Computed values

PBEsol+SOC gives MnBa₂O₂Cl₂ (space group I4/mmm) (on the lattice of Sr2MnO2Cl2) a near-Fermi-level density of states (DOS, window half-width ≈ 0.2 eV) of 0.308 states/eV per atom, a largest local spin magnetic moment μ_spin of 4.010 μB and a largest single-atom μ_orb (magnitude) of 0.011 μB.

N12-SX predicts that BaAg2Cl8 (space group I422) has a theoretical electronic band gap of 1.88 eV.

optB88-vdW predicts that Ta2Nb5 (space group I4/mmm) has a cell volume per atom of 18.2 A^3/atom.

TASK predicts that CsHI₂ (space group C2/c) has a theoretical minimum direct band gap of 5.430 eV.

MACE-MPA-0 (machine-learned potential) predicts that AuHf (space group P4/mmm) has a cell volume per atom of 19.4 A^3/atom.

r²SCAN gives ZnMgO₂ (space group P-4m2) an a of 3.239 angstrom, a lattice constant c of 4.503 angstrom, a density of 4.277 g cm⁻³, a mean nearest-neighbor separation of 1.967 angstrom, a distance from zinc to the closest atom in its first coordination shell of 1.983 angstrom and a d_max from Zn to its first coordination shell of 1.983 angstrom.

r²SCAN gives InGa₃AsBi₃ (space group R3m) a cell volume per atom of 31.2 A^3/atom.

AM05 predicts that Zn3SSe2 (space group P3m1) has a cell volume per atom of 21.5 A^3/atom.